## PSbZn3 (Pmm2, orthorhombic), (001) in-plane biaxial strain of +2.4%, no out-of-plane cell relaxation
MACE-MPA-0 (machine-learned potential) results
energy relative to the unstrained structure: 8.515 meV atom⁻¹
average in-plane stress (tensile positive): 2.417 GPa

## La2TiO5 (Pnma), +1% biaxial strain in the (001) plane
PET-MAD-S 1.6 (machine-learned potential) results
energy relative to the unstrained structure: 1.502 meV atom⁻¹
average in-plane stress (tensile positive): 1.528 GPa

## Al8As3P2Sb3 (P3m1, trigonal), +1.2% uniaxial strain parallel to [0001]
PET-MAD-S 1.6 (machine-learned potential) results
energy relative to the unstrained structure: 1.328 meV atom⁻¹
σ_uniaxial (tensile > 0): 1.456 GPa

## Al2InLa2Sb (Imm2, orthorhombic), -2% equibiaxial strain in (001)
GGA-PBEsol results
energy relative to the unstrained structure: 7.205 meV atom⁻¹
average in-plane stress (tensile positive): -2.217 GPa

## Ba2O6SnTi (Amm2, orthorhombic), +1.6% uniaxial strain parallel to [100]
PET-OMat-S (machine-learned potential) results
energy relative to the unstrained structure: 2.087 meV atom⁻¹
σ_uniaxial (tensile > 0): 2.887 GPa

## Al4CoNi3 (P4/mmm, tetragonal), (001) in-plane biaxial strain of +1.5%, no out-of-plane cell relaxation
EAM (force field) results
energy relative to the unstrained structure: 3.711 meV atom⁻¹
average in-plane stress (tensile positive): 2.606 GPa

## beta-BeO, -2% equibiaxial strain in (001)
GGA-PBEsol results
energy relative to the unstrained structure: 7.653 meV atom⁻¹
average in-plane stress (tensile positive): -8.277 GPa

## GeSi3 (Imm2, orthorhombic), +1% equibiaxial strain in (010)
LDA results
energy relative to the unstrained structure: 2.706 meV atom⁻¹
average in-plane stress (tensile positive): 2.136 GPa

## Cs4S4Se (P-43m, cubic), (111) in-plane biaxial strain of +4.5%, no out-of-plane cell relaxation
PET-MAD-S 1.6 (machine-learned potential) results
energy relative to the unstrained structure: 13.61 meV atom⁻¹
average in-plane stress (tensile positive): 1.121 GPa

## orthorhombic GdO3Sc, -1.5% uniaxial strain parallel to [100]
PET-OMat-S (machine-learned potential) results
energy relative to the unstrained structure: 2.092 meV atom⁻¹
σ_uniaxial (tensile > 0): -3.465 GPa

## ScCu3In2O6 (C2/m), +2.4% biaxial strain in the (001) plane, other dimensions held
GGA-PBEsol results
energy relative to the unstrained structure: 11.20 meV atom⁻¹
average in-plane stress (tensile positive): 5.636 GPa

## GaInO4Zn (R3m, rhombohedral), +0.75% equibiaxial strain in (0001)
PET-OMAD-S+D3(BJ) (machine-learned potential) results
energy relative to the unstrained structure: 1.100 meV atom⁻¹
average in-plane stress (tensile positive): 1.998 GPa

## GeSiN2O (P21), +2% biaxial strain in the (100) plane, other dimensions held
LDA results
energy relative to the unstrained structure: 8.159 meV atom⁻¹
average in-plane stress (tensile positive): 5.290 GPa

## cubic InN, -2% equibiaxial strain in (001)
LDA results
energy relative to the unstrained structure: 5.751 meV atom⁻¹
average in-plane stress (tensile positive): -2.976 GPa

## BiGeSbTe4, 2D sheet, uniaxially strained by +1.5% along a shortest lattice vector
PET-MAD-S 1.6 (machine-learned potential) results
energy relative to the unstrained structure: 1.114 meV atom⁻¹
uniaxial stress (tension positive): 1.031 N/m

## gray tin (Sn), +0.5% equibiaxial strain in (001)
MACE-MPA-0 (machine-learned potential) results
energy relative to the unstrained structure: 0.230 meV atom⁻¹
average in-plane stress (tensile positive): 0.204 GPa

## CSi3 (P3m1, trigonal), -0.5% equibiaxial strain in (0001)
Tersoff (force field) results
energy relative to the unstrained structure: 0.383 meV atom⁻¹
average in-plane stress (tensile positive): -0.852 GPa

## Ba2InSe5Y (Cmc2_1, orthorhombic), +1.5% equibiaxial strain in (001)
PET-OMat-S (machine-learned potential) results
energy relative to the unstrained structure: 2.299 meV atom⁻¹
average in-plane stress (tensile positive): 0.781 GPa

## C7Si (P-43m, cubic), +2% equibiaxial strain in (001)
GGA-PBE results
energy relative to the unstrained structure: 13.04 meV atom⁻¹
average in-plane stress (tensile positive): 14.84 GPa

## CaLa2O6Ti (P2_1/c, monoclinic), -1.5% uniaxial strain parallel to [010]
MACE-MPA-0 (machine-learned potential) results
energy relative to the unstrained structure: 1.434 meV atom⁻¹
σ_uniaxial (tensile > 0): -2.196 GPa

## γ-Ca2SiO4 (Pnma), -1% biaxial strain in the (100) plane
rigid-ion Morse (force field) results
energy relative to the unstrained structure: 1.419 meV atom⁻¹
average in-plane stress (tensile positive): -1.652 GPa

## InN2Sc (C2/m, monoclinic), shear strain of +1.5% between the [001] and [010] directions
LDA results
energy relative to the unstrained structure: 0.972 meV atom⁻¹
τ_shear: 1.781 GPa

## CaFe2O4 (Cmcm, orthorhombic), +2% uniaxial strain parallel to [001]
SevenNet-0 (machine-learned potential) results
energy relative to the unstrained structure: 2.438 meV atom⁻¹
σ_uniaxial (tensile > 0): 3.487 GPa

## Mg3Mn4O7 (Immm), -3.6% biaxial strain in the (100) plane, other dimensions held
rigid-ion Morse (force field) results
energy relative to the unstrained structure: 31.72 meV atom⁻¹
average in-plane stress (tensile positive): -14.95 GPa